Calculated properties

Within HSE06@PBE, ordered Si₀.₅Ge₀.₂₅Sn₀.₂₅ (P4̄m2) is found to have a calculated bandgap energy of 0.70 eV.

Within PBEsol, Sn₃Ag (Cmmm) (on the lattice of AgIn3) is found to have a calculated bandgap energy of 0.00 eV.

Zr6Au2Cu (C2/m) (+1.2% shear strain between [010] and [100]) was studied in PBE, where its calculated bandgap energy equals 0.00 eV.

GaSr₆P₅ (P6₃/mcm) was studied in HSE06@PBE, where its calculated bandgap energy equals 1.40 eV.